{"compound": "WTaAl2", "space_group": "P4/mmm", "system": "on the lattice of TiTaAl2", "method": "DFT (PBEsol)", "mean nearest-neighbor separation [Å]": 2.804, "avg. NN distance at the W site (12 neighbors) [Å]": 2.812}
{"compound": "LaAuSn", "space_group": "#186", "system": "on the lattice of LaAuGe", "method": "DFT (r2SCAN)", "mean nearest-neighbor separation [Å]": 2.803, "avg. NN distance at the Sn site (3 neighbors) [Å]": 2.642}
{"compound": "Al4P3As", "space_group": "#115", "system": "on the lattice of Ga4P3As", "method": "DFT (PBEsol)", "mean nearest-neighbor separation [Å]": 2.371, "avg. NN distance at the Al site (4 neighbors) [Å]": 2.378}
{"compound": "CaCdC2O6", "space_group": "#148", "system": "on the lattice of CaMgC2O6", "method": "DFT (PBEsol)", "mean nearest-neighbor separation [Å]": 1.471, "avg. NN distance at the Cd site (6 neighbors) [Å]": 2.215}
{"compound": "Hf2ZrC2N", "space_group": "P-3m1", "system": "on the lattice of Hf2TaC2N", "method": "DFT (PBEsol)", "mean nearest-neighbor separation [Å]": 2.238, "avg. NN distance at the Zr site (6 neighbors) [Å]": 2.294}
{"compound": "CaNiBN", "space_group": "#129", "system": "on the lattice of LaNiBN", "method": "DFT (PBEsol)", "mean nearest-neighbor separation [Å]": 1.838, "avg. NN distance at the Ca site (13 neighbors) [Å]": 2.860}
{"compound": "ScGaN2", "space_group": "#156", "system": "on the lattice of ScInN2", "method": "DFT (PBEsol)", "mean nearest-neighbor separation [Å]": 2.071, "avg. NN distance at the Ga site (4 neighbors) [Å]": 2.101}
{"compound": "tetragonal CaC2", "system": "+3% uniaxial strain along [110], other dimensions held", "method": "DFT (r2SCAN)", "mean nearest-neighbor separation [Å]": 1.695, "minimum first-shell distance around C [Å]": 1.255, "longest C bond length in the first coordination shell [Å]": 1.255}
{"compound": "delafossite ScCuO2", "space_group": "#166", "system": "+3% biaxial strain in the (10-10) plane, other dimensions held", "method": "DFT (PBEsol)", "mean nearest-neighbor separation [Å]": 1.934, "minimum first-shell distance around Cu [Å]": 1.867, "longest Cu bond length in the first coordination shell [Å]": 1.867}
{"compound": "InScN2", "space_group": "#156", "system": "on the lattice of InAlN2", "method": "DFT (PBEsol)", "mean nearest-neighbor separation [Å]": 2.015, "avg. NN distance at the Sc site (4 neighbors) [Å]": 2.002}
{"compound": "InSb", "system": "on the lattice of GaSb", "method": "DFT (PBEsol)", "mean nearest-neighbor separation [Å]": 2.647, "avg. NN distance at the In site (4 neighbors) [Å]": 2.647}
{"compound": "TaVC2", "space_group": "#160", "system": "on the lattice of TaSiC2", "method": "DFT (PBEsol)", "mean nearest-neighbor separation [Å]": 1.963, "avg. NN distance at the V site (4 neighbors) [Å]": 1.932}